{"compound": "carborundum", "space_group": "P63mc", "system": "substitutional Hf on the Si site at the (5,3) triple Shockley stacking fault on the (0001) plane, 4H stacking, Zhdanov indices ordered towards the Si face, total charge 0 e", "method": "r2SCAN (VASP)", "hafnium Bader net charge at the nearest site to the fault plane [e]": 2.0, "distance from Hf on the site closest to the fault plane to its nearest C neighbor [angstrom]": 2.087, "off-site shift Δr(Hf) at the site closest to the fault [angstrom]": 0.01, "Q_Bader(Hf), far from the fault [e]": 2.0, "shortest nearest-neighbour distance d(Hf–C) at a site remote from the fault [angstrom]": 2.092, "off-site shift Δr(Hf) at a site remote from the fault [angstrom]": 0.06}
{"compound": "OH-terminated m-ZrO2(-111) (4.5 bridging OH nm⁻²)", "system": "Hf atom (in C11H24HfN3; bonded to 3 N and 5 C, and to O of the surface) of reacted HfCp(NMe2)3 (turned into C11H24HfN3 (with H from the slab, on O)), at a coverage of 0.75/nm²", "method": "r2SCAN on r2SCAN+rVV10 geometries", "remark": "other products may be lower", "Bader atomic charge q(Hf) in the electronic ground state [e]": 2.37, "Bader charge of Hf with the core hole (hole charge included) [e]": 2.34, "Bader electron gain ΔN of the adsorbate in response to core ionization (overestimates the transferred charge)": 0.17}
{"compound": "m-hafnium dioxide", "system": "hydrogen–nitrogen defect pair (H_i–N_O), charge 0, on the O site with 3 Hf at 2.04 to 2.14 Å, atom: Hf with 6 O at 2.07 to 2.21 Å, 1 N at 2.11 Å and 1 H at 2.37 Å, 2.1 Å from the defect", "method": "DFT (r2SCAN)", "ground-state q_Bader(Hf) [e]": 2.61, "Δq_Bader(Hf) relative to the pristine bulk [e]": -0.04}
{"compound": "carbon", "space_group": "Fd-3m", "system": "Hf_C at the (111) CTB, defect charge of 0", "method": "DFT (r2SCAN)", "hafnium Bader net charge at the nearest site to the fault plane [e]": 1.85, "nearest-neighbour distance of Hf at the site closest to the fault plane [angstrom]": 1.893, "Q_Bader(Hf), far from the fault [e]": 1.87, "dNN(Hf) far from the fault [angstrom]": 1.907, "defect relaxation volume away from the fault, in the bulk-like region [Å³]": 16.4}